With r2SCAN+rVV10, we obtain for PdH2TeO6 (space group P1) a density of 5.25 g/cm³, an energy above competing phases of 58 meV/atom and a cohesive energy of 3.69 eV/atom.
Calculations on the (14-50) face of Ti6Ru7Al (space group R-3) with r²SCAN yield a work function of 4.59 eV.